First-principles data

Task: estimate the r2SCAN+rVV10 result for a vacuum-separated ZrO$_2$ (001) slab containing 6 cation layers and constructed from the monoclinic structure (space group P21/c) (2×1 cell, bare, doped with 2 N for O and 1 O vacancy per 54 Å² cell, dopants in the middle layers) (remark: not checked against measurements; the doped film is only metastable).
Answer: mean change in the bond vectors far from the dopants 0.06 Å